Cs6Ga13Ge13As8 (F-43m, #216) by DFT-r2SCAN => volume 24.6 Å³/atom
Ca2Ti3O8 (C2/m) by DFT-r2SCAN => volume 12.3 Å³/atom
Pd4InAl (Pmn21, #31), (110) slab by r2SCAN+rVV10 => work function 4.46 eV
MgZn3Te4 (P-43m, #215), (100) slab by DFT-r2SCAN => surface energy 0.40 J/m2
Cs3VTe4 (Pnma, #62) by DFT-PBEsol => bulk modulus 12 GPa
PtSn4 (P3121, #152), interstitial H atom by DFT-r2SCAN => binding energy of one added H atom -0.79 eV, volume that one added H atom takes up 1.6 Å³, change of the cell's net moment with one H atom added 0.00 μB
ThAgSbO (P4/nmm, #129) by DFT-r2SCAN => bulk modulus 101 GPa
ZrNiPd2 (R3m, #160) by DFT-r2SCAN => net moment 0.00 μB/atom
ScPt5Ge (I4/mmm, #139), (116) slab by DFT-r2SCAN => work function 5.04 eV
LuFe4P2 (P42/mnm, #136) by DFT-r2SCAN => volume 13.5 Å³/atom
Pb7PtAl16Se16S16 (C2) by HSEsol => energy above competing phases 42 meV/atom
CsCl-type TiTc, (111) slab by DFT-r2SCAN => surface energy 2.88 J/m2
HfGeSe4 (P21/c, #14), (011) slab by r2SCAN+rVV10 => ionization energy 6.16 eV
MgCdSi2As4 (I-4, #82) by r2SCAN+rVV10 => calculated band gap 1.52 eV
Ti2Mo2Rh2C2N (P63mc) by DFT-r2SCAN => density 8.42 g/cm³, energy above competing phases 120 meV/atom, cohesive energy 6.40 eV/atom, states at Fermi level 0.58 per eV per atom
AgMgGaSe3 (Cm, #8) by r2SCAN+rVV10 => shear modulus 15 GPa, Young's modulus 42 GPa